Computed values

crystal	symmetry	system	method	DOS within ~0.2 eV of E$_{F}$ [states/eV per atom]
AlC$_{4}$Hf$_{2}$Nb	#47	on the lattice of Hf2ZrAlC4	GGA-PBEsol	0.147